Calculated properties

When an iron-for-ruthenium substitution in Al3 Cu1 Ru1 (I4mm) (1 out of 5) is calculated with MACE-MPA-0 (machine-learned potential), the substitution energy is 1.06 eV.
We ran r²SCAN on the (10-10) Ag1 Al1 Sc4 Zn2 surface (R-3m) (film thickness 6.8 Å) and found that its work function is 3.45 eV.
When the (110) Mn1 Mo1 V2 surface (Fm-3m) (film thickness 8.3 Å) is calculated with r²SCAN, the surface energy is 3.06 J/m².
When a silicon-for-magnesium substitution in zinc blende magnesium selenide (F-43m) (6.25% Si-doped) is calculated with HSE, the lattice constant a is 5.971 Å, the mean distance from the doped site to its 4 nearest neighbours is 2.667 Å and the change in volume per atom is 0.900 %.
When Ga2AlAsTe2S (Cm) is calculated with r²SCAN, the mean distance from Te to its 2 nearest neighbours is 2.644 Å and the mean distance from S to its 2 nearest neighbours is 2.212 Å.
When a neutral fluorine self-interstitial in Ag1 F6 Te1 (Fm-3m) (calculated in a cell of 32 atoms) is calculated with r2SCAN-L, the density of states within about 0.4 eV of the Fermi level is 0.397 states/eV per atom.
When a neutral zinc monovacancy (next to 4 Hf and 4 Zn) in Hf1 Pd1 Zn2 (F-43m) (32-atom host supercell, chemical potentials taken from the elemental phases) is calculated with GGA-PBEsol, the defect formation energy is 0.70 eV.
We ran GGA-PBEsol on a neutral barium monovacancy in Ba1 P2 Pd4 Sn1 (P4/mmm) (calculated in a cell of 32 atoms) and found that its density of states within about 0.4 eV of the Fermi level is 0.570 states/eV per atom.
We ran WC on a sulfur-for-oxygen substitution (4-fold site) in calcium metagermanate perovskite (Pnma) (1 out of 24) and found that its computed widest gap near the Fermi level is 1.610 eV and its computed gap between filled and empty levels is 1.610 eV.
When a freestanding sheet of calcium hydride iodide (P4/nmm) (3L) is calculated with HSE06+D3 (remark: doubtful: the cell may not be fully relaxed), the cleavage energy is 0.18 J/m².
We ran LDA on a tin-for-tellurium substitution in 2H-tungsten(IV) telluride (P63/mmc) (1 out of 16) (remark: doubtful: it includes the strain energy of another functional's geometry) and found that its substitution energy is 2.10 eV.
When PtAu5Ag4 (P4/mmm) is calculated with PET-OMat-S (machine-learned potential), the shear modulus (Hill average) is 24.76 GPa, the Young's modulus (Hill average) is 69.51 GPa, the elastic constant C11 is 160.4 GPa, the elastic constant C12 is 87.45 GPa, the elastic constant C13 is 112.3 GPa and the elastic constant C33 is 141.5 GPa.